We ran DFT (r2SCAN) on the Al3AsSb2(010) surface (space group Imm2) (19.1 Å film) and found that its computed smallest direct gap is 1.357 eV.

When the EuIn2Bi2(10-10) surface (space group P-3m1) (13.9 Å film) is calculated with DFT (r2SCAN) (remark: doubtful: it includes the strain energy of another functional's geometry), the surface energy γ is 0.48 J/m².